Simulation summary

crystal; theory; remark; refractive index at 1550 nm
Te-Ge-Sb glass (27 at.% Ge and 22 at.% Sb, balance Te); r2SCAN with HSE06's shift; a learned potential made the glass; 5.043
amorphous Ga17Se83; r2SCAN with HSE06's shift; a learned potential made the glass; 2.643
As-Se-Si glass (33 at.% Se and 29 at.% Si, balance As); r2SCAN with HSE06's shift; a learned potential made the glass; 2.762
amorphous Sb20Te43Se37; r2SCAN with HSE06's shift; a learned potential made the glass; 4.437
Te-As-Ge glass (31 at.% As and 14 at.% Ge, balance Te); r2SCAN with HSE06's shift; a learned potential made the glass; 4.256
Ge-Se-Sb-Te glass (29 at.% Se, 14 at.% Sb and 13 at.% Te, balance Ge); r2SCAN with HSE06's shift; a learned potential made the glass; 4.277
Se-As-Ge glass (31 at.% As and 7 at.% Ge, balance Se); r2SCAN with HSE06's shift; a learned potential made the glass; 2.692
Se-Si-As glass (20 at.% Si and 13 at.% As, balance Se); r2SCAN with HSE06's shift; a learned potential made the glass; 2.309
amorphous As30Ge20Te39S11; r2SCAN with HSE06's shift; a learned potential made the glass; 3.816
Se-Te-Ge-S glass (22 at.% Te, 18 at.% Ge and 11 at.% S, balance Se); r2SCAN with HSE06's shift; a learned potential made the glass; 2.858
Se-Sn glass (7 at.% Sn, balance Se); r2SCAN with HSE06's shift; a learned potential made the glass; 2.696
Se-Ge-As-Te glass (27 at.% Ge, 24 at.% As and 20 at.% Te, balance Se); r2SCAN with HSE06's shift; a learned potential made the glass; 3.455